AgIn0.25As0.75Se2 (R-3m), random alloy; DFT-r2SCAN (remark: The cell didn't keep the structure that is given, since it was strained by 4%, so its values are those of a distorted form); enthalpy of mixing: -26.8 meV per atom; interaction parameter of mixing Ω_mix: -0.572 eV per shared site; ρ_calc: 6.26 g cm⁻³; volume in excess of the Vegard's law prediction: 7.3 %
alpha-Al2O3, C-vacancy pair (C_Al–V_Al); PBE0 (remark: C_Al–v_Al(-4) may not be converged; v_Al can rearrange into a lower defect); E_bind (positive = bound) for (C_Al–V_Al)[−4] from C_Al[−1] + V_Al[−3]: -0.53 eV
FeB4 (No. 58); DFT-r2SCAN; heat of formation: -0.09 eV per atom
ErBi2O4Cl (No. 123), Bi on the Er site (Bi_Er); DFT-HSE06 (remark: further charges may be stable; 4f levels left out); E(+2/0) - E_VBM: 0.65 eV; E_CBM - E(+2/0): 1.80 eV
BaGe2O5 (No. 64); r²SCAN with HSE06 band edges; p-type Fermi-level pinning energy relative to the valence band maximum: 1.26 eV; n-type doping limit below the CBM: 0.03 eV
Cd3ZnTe4(1 0 0) slab (No. 215), top layer a half-occupied layer of Cd, then 2 Te, from the bulk band edges; r²SCAN+rVV10; VBM depth below vacuum: 5.26 eV
Fe6AlGe (P4/mmm), (112) surface, ending in Fe6AlGe over Fe6AlGe; DFT-r2SCAN; tensile surface stress τ averaged over in-plane directions: 2.6 N/m
MgCd3Te4 (No. 121), Te on the Cd site (Te_Cd), site 4d at 0 0.5 0.25; r²SCAN+rVV10 with HSE06 band edges; N_unpaired (q = +2): 0.00; N_unpaired (q = +1): 1; N_unpaired (q = 0): 0.00; N_unpaired (q = -1): 1; N_unpaired (q = -2): 0.00
SrGa2As2 (No. 10), As-site N (N_As), site 2n at 0.24 0.5 0.02, in the growth that favours it most; r²SCAN with HSE06 band edges; formation energy at the VBM for charge state 0: 1.71 eV; formation energy at the VBM for charge state -1: 2.77 eV; formation energy at the VBM for charge state -2: 3.60 eV
Li2GeO3 (No. 36), O-site Cl (Cl_O), site 8b at 0.15 0.18 0.4, in the growth that favours it most; r²SCAN with HSE06 band edges; formation energy at the VBM for charge state +1: -1.69 eV; formation energy at the VBM for charge state 0: 3.00 eV; formation energy at the VBM for charge state -1: 6.72 eV
BaMgZn2Al (I-4m2), (001) surface, ending in half a plane of Ba over Zn; DFT-r2SCAN; E_surf: 0.83 J m-2
BeCdGe2P4 (I-4), Sb on Ge's site, site 2b at 0 0 0.5, in the growth that favours it most; r²SCAN with HSE06 band edges; formation energy at the VBM for charge state +1: 0.33 eV; formation energy at the VBM for charge state 0: 1.43 eV; formation energy at the VBM for charge state -1: 2.87 eV
Ba4O3(1 0 0) slab (No. 215), top layer a half-occupied layer of O, then 2 Ba; r²SCAN+rVV10; work function φ: 2.59 eV
Y5Ge6(1 1 0) slab (No. 65), top layer Ge, then Y, Ge and Y; DFT-r2SCAN; work function φ: 3.55 eV
LiBO2 (I-42d), Si on B's site; DD-RSH-CAM (remark: further charges may be stable); E(+1/−1) - E_VBM: 8.96 eV; E_CBM - E(+1/−1): 2.73 eV; E(−1/−2) - E_VBM: 10.50 eV; E_CBM - E(−1/−2): 1.19 eV; E(−2/−3) - E_VBM: 10.76 eV; E_CBM - E(−2/−3): 0.93 eV
AgCuCdGeS4 (Pmn21), random alloy; DFT-r2SCAN; heat of formation: -0.47 eV per atom
SrAl2S4 (No. 70), Sr-site Eu (Eu_Sr), site 8a at 0.12 0.12 0.12; r²SCAN with HSE06 band edges; E(+1/0) - E_VBM: 1.15 eV; E_CBM - E(+1/0): 3.66 eV
BaMgTe2 (No. 62), Mg vacancy (V_Mg); r²SCAN+rVV10 with HSE06 band edges; zero-phonon line for electron capture in charge state -1: 1.30 eV
Ba2Rh2In3(0 0 1) slab (No. 12), top layer a half-occupied layer of In, then Rh; DFT-r2SCAN; shift of the outer In atoms toward the vacuum, relative to the slab midplane: -0.23 Å
MgVRhIr(0 0 1) slab (No. 99), top layer a half-occupied layer of Mg, then Rh; DFT-r2SCAN; work function φ: 3.23 eV
Sr2Bi2O7 (No. 74), Sr vacancy (V_Sr), site 4c at 0.25 0.25 0.25; r²SCAN with HSE06 band edges; E(+3/+2) - E_VBM: 0.17 eV; E_CBM - E(+3/+2): 1.50 eV; E(+2/+1) - E_VBM: 1.06 eV; E_CBM - E(+2/+1): 0.61 eV
ZnSnxGe1−xAs2 (x = 0.625) (No. 122), statistically disordered mixed crystal; r²SCAN+rVV10; V/N: 23.9 A^3/atom
huntite-type YAl3(BO3)4(11-23) slab, top layer 2 O (out of 3 O), then B, Al (out of Al2BO), a half-occupied layer of O, a half-occupied layer of O, Al, a half-occupied layer of B, O (out of YO), a half-occupied layer of O and 3 O, from the bulk band edges; DFT-r2SCAN; VBM depth below vacuum: 7.72 eV
CaSn(BO3)2 (No. 148), H interstitial (H_i); DFT-HSE06; E(+1/−1) - E_VBM: 4.21 eV; E_CBM - E(+1/−1): 1.67 eV